Computed values

Within r2SCAN meta-GGA, the (10$\bar{1}$4) rhombohedral Tb$_2$SeS surface in R$\bar{3}$m, no. 166 is found to have a non-dissociative NH$_3$ adsorption energy with the r2SCAN functional of -0.90 eV.
the (0001) rhombohedral HgTb$_4$S$_2$ surface in R$\bar{3}$m, no. 166 was studied in r2SCAN meta-GGA, where its non-dissociative NH$_3$ adsorption energy with the r2SCAN functional equals -0.96 eV.
the (0001) hexagonal Ti$_3$InN$_2$ surface in P6$_3$/mmc, no. 194 was studied in r2SCAN meta-GGA, where its non-dissociative NH$_3$ adsorption energy with the r2SCAN functional equals -0.53 eV.
Within r2SCAN meta-GGA, the (10$\bar{1}$0) hexagonal Yb$_3$Ge$_5$ surface in P$\bar{6}$2m, no. 189 is found to have a non-dissociative NH$_3$ adsorption energy with the r2SCAN functional of -1.16 eV.